Simulation summary

Formula, System, Theory, Remark, "Eem^vert (e⁻ capture, initial q = +5) [eV]", Vertical photoionisation energy for electron release from charge state +4 [eV]
baddeleyite-type hafnium dioxide, "phosphorus dopant on an oxygen site (P_O), oxygen site having 4 hafnium neighbours, mean distance 2.20 Å, excess of spin-up over spin-down worth 0 μB at charge +5 and 1 μB at charge +4, charge +5 relaxed to a metastable form", HISS, it has rearranged away from the named sites; one charge is never the lowest (negative U); an unsure charge correction; such values missed their lab check, 1.26, 6.18